At the ωB97M-V//r2SCAN+rVV10 with a CCSD(T) cluster correction level, the reaction SiH2Cl* + H* → SiH2* + HCl(g) (elimination from an adsorbed fragment; the group's Cl leaves with the other site's H, and its Si atom bonds to that site) at neighbouring atoms of two dimers in one row (Si-SiH2Cl and Si-H) on Si(001)-(2×1):H surface, apart from the reacting sites (surface cell area 2.36 nm²) (remark: not checked against measurements) shows an activation barrier relative to the start of the reaction pathway of 3.24 eV, a barrier for the back reaction of the adsorbed products of 1.25 eV and a ΔE‡_overall, largest rise from any state to a subsequent one, desorption step included of 3.24 eV.

At the HSE06 + Boltzmann transport with a constant mean free path level, molybdenum boron carbide in Cmcm, orthorhombic (after r2SCAN structural relaxation, unit cell with c < a < b) (remark: the same calculation in r2SCAN missed its lab check; the lattice has imaginary phonons at 295 K in one or more functionals; so anisotropic that a polycrystal's value can lie far from the mean) shows an initial slope dρ_H/dB of the ordinary Hall resistivity for B ∥ a at 295 K (negative if electron-like) of -1.72 ×10⁻¹⁰ m³/C, a normal Hall coefficient at 295 K (low field along b, negative for n-type conduction) of -1.69 ×10⁻¹⁰ m³/C, a 295 K low-field ordinary Hall coefficient (B along c, electrons negative, holes positive) of -2.72 ×10⁻¹⁰ m³/C and an ordinary Hall effect (OHE) coefficient averaged over orientations at 295 K (weak field, negative for electrons) of -2.04 ×10⁻¹⁰ m³/C.